Calculated properties

SnAgAu2 in No. 123, Pt(Ag), 1/8 substitution by r²SCAN → DOS within ~0.4 eV of EF 0.289 states/eV per atom
Sn6Te4S5 in No. 1 by r2SCAN+rVV10 → DOS within ~0.4 eV of EF 0.373 states/eV per atom, mixing enthalpy with respect to R-3m Sn2Te3 and R-3m Sn2S3 29.62 meV atom⁻¹
PtSi2 in No. 58, Bi(Si), 1/16 substitution by r²SCAN → DOS within ~0.4 eV of EF 0.305 states/eV per atom
CoRhSr2Si2 in No. 115 by vdW-DF → DOS within ~0.4 eV of EF 0.558 states/eV per atom
V3Mo in Fm-3m by HSE → DOS within ~0.4 eV of EF 1.109 states/eV per atom
BaYMn4P4 in P4/mmm, neutral Mn vacancy, 40-atom cell by HSE → DOS within ~0.4 eV of EF 0.336 states/eV per atom, spin polarization ratio near the Fermi energy -5.51 %, total spin magnetic moment of the cell 53.81 μ_B, largest local spin magnetic moment μ_spin 3.699 μ_B
Ti8GaC4 in I4/m, Zr substituting for Ti (site 2 of 2), 4.17% Zr by HSE → DOS within ~0.4 eV of EF 0.398 states/eV per atom
ZnLaMg4 in No. 51, v(Zn)[0], supercell of 24 atoms by OFR2 → DOS within ~0.4 eV of EF 0.629 states/eV per atom
BiLa4As2 in No. 11, Ne(i)[0], supercell of 28 atoms by GGA-PBEsol → DOS within ~0.4 eV of EF 0.729 states/eV per atom
BiIn2Pd8 in No. 123, Bi(i)[0], supercell of 33 atoms by r²SCAN (remark: doubtful: the average over energy may be far from the value at the Fermi level itself, and can even change the other way) → DOS within ~0.4 eV of EF 0.372 states/eV per atom
NiIrSe4 in No. 12 by rVV10 → DOS within ~0.4 eV of EF 0.525 states/eV per atom
Al3Ir in No. 194, Pd(Ir), with 25% palladium by vdW-DF2 → DOS within ~0.4 eV of EF 0.246 states/eV per atom
Rh5Ge7 in No. 107, v(Rh)[0] (5-fold site), supercell of 36 atoms by GGA-PBEsol (remark: doubtful: the average over energy may be far from the value at the Fermi level itself, and can even change the other way) → DOS within ~0.4 eV of EF 0.448 states/eV per atom
Hf2Mg3 in No. 166, Zr(Hf), 1/14 substitution by GGA-PBEsol → DOS within ~0.4 eV of EF 0.660 states/eV per atom
Bi2Au9La in No. 12, As(Bi), 1/6 substitution by HSE → DOS within ~0.4 eV of EF 0.345 states/eV per atom
Y4Ni2InSn4 in P-1, neutral Y vacancy (16-fold site), 33-atom cell by r²SCAN → DOS within ~0.4 eV of EF 0.495 states/eV per atom